Simulation summary

formula; symmetry; case; functional; remark; ΔE_sub [eV]
Co9 Nb2 W1; No. 123; molybdenum substitutional on niobium, on 1 of 8 sublattice sites; DFT-PBEsol; -; 0.60
Sn1 Ti3; No. 221; copper substitutional on tin, on 1 of 8 sublattice sites; DFT (LDA); doubtful: it includes the strain energy of another functional's geometry; 0.95
I12 Ru1 Y7; No. 148; zirconium substitutional on yttrium (6-fold site), on 1 of 14 sublattice sites; DFT-PBEsol; doubtful; 1.81
Al1 As2 Ga5 P4; No. 6; silicon substitutional on phosphorus (site 1 of 4), on 1 of 8 sublattice sites; vdW-DF3-opt2; doubtful: it includes the strain energy of another functional's geometry; 1.60
wurtzite gallium arsenide; -; tellurium substitutional on gallium, on 1 of 18 sublattice sites; DFT (LDA); doubtful: it includes the strain energy of another functional's geometry; 2.93
Au2 Ba1 S4 Sn1; No. 23; chlorine substitutional on sulfur, on 1 of 16 sublattice sites; DFT (r2SCAN); -; 0.28
As1 In3 N1 Sb1; No. 44; cadmium substitutional on indium (site 1 of 3), on 1 of 15 sublattice sites; hybrid DFT (HSE06); -; 0.01
As1 B2 In1 P2; No. 156; germanium substitutional on arsenic, on 1 of 4 sublattice sites; PET-OMAD-S (machine-learned potential); -; 0.29